DFT results

a-InGaO (In:Ga = 2:1), O atom (bonded to 3 Ga; 2.59 Å from the defect) at interstitial H (charge -1; as a hydroxyl; nearest metals Ga at 2.3 Å, In at 2.6 Å, Ga at 2.7 Å, In at 3.0 Å and Ga at 3.5 Å) / DFT-r2SCAN (remark: not checked against measurements; a learned potential made the glass; it may ionize in a larger cell; metals trap two of the electrons, and in HSE06 such forms are almost never as stable as charge +1; includes a lasting rearrangement of the glass; without the cell's charged background, about 0.2 eV higher per unit of positive charge; with the core hole its sign may differ) / ΔEB(O 1s, initial state) with respect to the pristine-film O average -0.14 eV / initial-state ΔBE(O 1s) vs. the same atom without the defect 0.15 eV